Computed values

crystal	symmetry	case	method	remark	formation energy [eV per atom]	experiment
Li7BiO6	R3	-	DFT-PBE	doubtful: it includes the strain energy of another functional's geometry	-1.65	-
HfZrTiN3	Imm2	-	PET-OMat-S (machine-learned potential)	-	-1.78	-
AlTi2VO8	I-4	-	DFT-PBE	-	-2.67	-
WSnS4	P3m1	-	rVV10	-	-0.46	-
3R-MoSSe	R3m	-	DFT (r2SCAN)	doubtful: it includes the strain energy of another functional's geometry	-0.84	-
Zr2Al3C4	P6_3/mmc	-	PET-OMAD-S (machine-learned potential)	-	-0.52	-
Na3LiI4	R-3m	-	PBE+D3(BJ)	-	-1.61	-
Cs4CuNiF8	P4/mmm	-	PBE+U	-	-2.61	-
defect chalcopyrite mercury thiogallate	-	-	DFT-PBEsol	-	-0.59	-
Pb3Zr2SnO9	Cm	-	SCAN	doubtful: it includes the strain energy of another functional's geometry	-2.37	-
Sr3Fe2O5Br2	I4/mmm	-	DFT-PBEsol	-	-2.16	-
CuCd2ZnO4	Amm2	-	r2SCAN+D4	doubtful: it includes the strain energy of another functional's geometry	-1.15	-
Ge9Si	I-4m2	-	DFT (r2SCAN)	-	0.01	-
Ni10In2Al3	Pnnm	-	DFT-PBE	-	-0.26	-
Sn2GeSiTe8	P-42m	-	DFT-PBEsol	-	0.06	-
AgLiCu2Te2	P-3m1	-	DFT-PBEsol	-	-0.18	-
Cd3Zn2S4Se	R3m	-	DFT (r2SCAN)	doubtful: it includes the strain energy of another functional's geometry	-0.80	-
In3Al3P3Sb2As	Amm2	-	DFT-PBE	-	-0.28	-
Ta2NbC3	C2/m	ordered variant in C2/m	DFT-PBEsol	doubtful: it includes the strain energy of another functional's geometry	-0.63	-
TaNb2TiCo8	P3m1	-	SevenNet-0 (machine-learned potential)	-	-0.24	-
MgSiO3	C2/m	-	DFT (r2SCAN)	doubtful: it includes the strain energy of another functional's geometry	-2.86	MgSiO3 (enstatite, Pbca): formation enthalpy = -3.2129 eV/atom (298 K)
Lu2Ru3Fe3Si4	P2/m	-	r2SCAN+rVV10	doubtful: it includes the strain energy of another functional's geometry	-0.56	-
Cu4SnSb10	R3m	-	DFT-PBE	-	0.15	-
TaNbSi2	R-3m	-	PET-OMat-S (machine-learned potential)	-	-0.13	-
Li2TaNbO6	R-3	-	DFT-PBEsol	doubtful: it includes the strain energy of another functional's geometry	-2.72	-
MgZnO2	Cm	ordered Cm structure with 44% unlike-atom pairs	DFT-PBEsol	-	-2.10	-
LaYCO	R3m	-	DFT-PBEsol	-	-1.62	-
SnZnGe2N4	Cm	-	DFT-PBEsol	doubtful	0.04	-
TiWO5	I4mm	-	DFT-PBEsol	-	-2.41	-
PtNi5	Pmmm	-	PET-OMat-S (machine-learned potential)	-	-0.02	-
K2CdSiSe4	I-4	-	PET-OMAD-S (machine-learned potential)	-	-0.83	-
Sr2HfTiO6	P4/mmm	-	DFT-PBEsol	-	-3.34	-